Computed values

With r²SCAN+D3(BJ)-ATM, we obtain for Li substituting for Cd (site 7 of 7) in Cd7Se5Te2 in R3m (1 in 21) a substitution energy of -0.14 eV. Calculations on vanadium-site bismuth in SrVO₃ (strontium vanadium oxide) in P2₁/m (substitution level 1/6) with r2SCAN yield a substitution energy of 5.23 eV. Calculations on Ga substituting for Sn in MgAg2SnTe4 in I-4 (1 in 5) with optB88-vdW (remark: doubtful: it includes the strain energy of another functional's geometry) yield a substitution energy of -0.13 eV. With r2SCAN, we obtain for aluminum-site cadmium (site 1 of 4) in Al₂Ga₂NP₃ in Pm (substitution level 1/8) a substitution energy of 2.47 eV. With SevenNet-l3i5 (machine-learned potential), we obtain for tin-site copper in SnGe₆Se₃Te₄ in Cm (substitution level 1/4) a substitution energy of 0.65 eV. With HSE06, we obtain for cadmium-site mercury in Fr₂CdSe₂ (francium cadmium selenide) in Ibam (substitution level 1/6) a substitution energy of 0.84 eV. Calculations on iron-site ruthenium in Mg₂Fe₃P (magnesium iron phosphide) in R3̄m (substitution level 1/12) with LDA (remark: not the ground state; doubtful: it includes the strain energy of another functional's geometry) yield a substitution energy of 0.04 eV. Calculations on silicon-site tin in K₂SiAs₂ in Ibam (substitution level 1/10) with PET-MAD-S 1.6 (machine-learned potential) yield a substitution energy of 0.40 eV. Calculations on nickel-site niobium in CsCl-type AlNi (substitution level 1/16) with PBEsol (remark: doubtful) yield a substitution energy of 2.42 eV. With MACE-MPA-0 (machine-learned potential), we obtain for zirconium-site niobium in YSc₂ZrSb₂ (yttrium scandium zirconium antimonide) in I4mm (substitution level 1/5) a substitution energy of 1.29 eV. Calculations on Rh substituting for Ti in rock-salt TiC in Fm-3m (1 in 16) with PBEsol yield a substitution energy of 3.72 eV. Calculations on gallium-site indium in intermetallic ScCu₉Ga₂ in R3̄m (substitution level 1/8) with GAM (remark: doubtful: it includes the strain energy of another functional's geometry) yield a substitution energy of 0.16 eV.